Task: estimate the MACE-MPA-0 (machine-learned potential) result for ZrW2TaSe6S2 (space group Pm, monoclinic) (remark: doubtful: it includes the strain energy of another functional's geometry).
Answer: excess enthalpy over a mechanical mixture of Pmm2 TaW2ZrS8 and Pmm2 TaW2ZrSe8 8.016 meV per atom